Crystal, Symmetry, Case, Theory, Remark, Result, measured
unsupported (010) nanosheet comprising 6 cationic layers of orthorhombic Pbcn-ZrO₂, -, "indexed with a = 5.0 Å, b = 5.6 Å, c = 5.2 Å, coverage of 1 H₂O per 26 Å² on each surface", r²SCAN on r²SCAN+rVV10 geometries, the same calculation in r2SCAN+rVV10 missed its lab check; the Pbcn crystal isn't quite a minimum; it may have no barrier to the lower form; only metastable, "surface energy σ (mean of both faces, relative to the crystal and free H2O at 0 K) 0.58 J m-2", -
unsupported (100) nanosheet comprising 6 cationic layers of orthorhombic Pbcn-Hf₀.₅Zr₀.₅O₂, -, "indices defined for lattice constants 4.9, 5.7, 5.2 Å, hafnium and zirconium occupying alternate planes, nothing adsorbed", PBEsol on r²SCAN+rVV10 geometries, not checked against measurements; it may have no barrier to the lower form; only metastable, surface energy σ (mean of both faces) 1.86 J m-2; relative energy ΔE referenced to monoclinic P21/c bulk 719.6 meV per cation; magnitude of the vacuum potential step across the slab 0.00 eV, -
Co, No. 194, "(202̄1) face, miscut from (101̄0), no reconstruction, short first interlayer spacing on the terrace, second-lowest-energy step-edge termination (PBEsol), minimum coordination number 6 at Co", RPBE on rescaled PBEsol geometries, not checked against measurements, surface energy σ 2.35 J m-2, "Co (phase not stated): mean surface energy 2.282 J/m² (high temperature, printed temperature unit doubtful)"